DFT results

Calculations on the decomposition of adsorbed Ru(acac)3 to adsorbed Ru(acac)2 and adsorbed acetylacetonate on the ruthenium (0001) surface precovered with 13.2 aluminum atoms per square nanometer (1.59 nm² cell, acac: acetylacetonate) with harmonic transition-state theory on RPBE//rev-vdW-DF2 (remark: the surface itself rearranges; the search may have missed a lower arrangement of the layer; DFT didn't follow the whole path; may be too fast, as any rise to the separated fragments isn't counted) yield a log10 of the reactive uptake coefficient per gas-surface collision at T = 300 °C of -22.1. With harmonic transition-state theory on rev-vdW-DF2, we obtain for the reaction Rh(EtCp)(cod)* → Rh(cyclo[C(CHCH3)CHCHCHCH])(cod)* + H* on Rh(111) precovered with 5.7 NH per nm² (1.57 nm² cell, cod: 1,5-cyclooctadiene) (remark: this method missed its lab check on clean surfaces' barriers; any barrier to entering the layer is left out; may be too fast, as any rise to the separated fragments isn't counted) a log10 γ (reaction probability per gas-phase collision with the surface, no blocking by the layer, 300 °C) of -5.7. Calculations on the reaction MoCp2Cl2* → MoCpCl2* + (Cp)* on Mo(110) precovered with 9.1 NH per nm² (1.75 nm² cell) with harmonic transition-state theory on rev-vdW-DF2 (remark: this method missed its lab check on clean surfaces' barriers; the layer has a lower arrangement that the search missed; the layer rearranges into a higher form than its reference, and a lower one may exist; any barrier to entering the layer is left out; only an estimate, as no saddle converged; may be too fast, as any rise to the separated fragments isn't counted) yield a log10 γ (reaction probability per gas-phase collision with the surface, no blocking by the layer, 300 °C) of 0.0. Calculations on the reaction Ir(acac)(CO)<sub>2</sub>* → Ir(CH<sub>3</sub>C(O)CC(CH<sub>3</sub>)O)(CO)<sub>2</sub>* + H* on Ir(211) precovered with 6.6 CH<sub>3</sub> per nm² (1.82 nm² cell, acac: acetylacetonate) with harmonic transition-state theory on optB88-vdW//rev-vdW-DF2 (remark: the same calculation in rev-vdW-DF2 missed its lab check on clean surfaces' barriers; may be too fast, as any rise to the separated fragments isn't counted) yield a log10 γ (reaction probability per gas-phase collision with the surface, no blocking by the layer, 300 °C) of 0.0.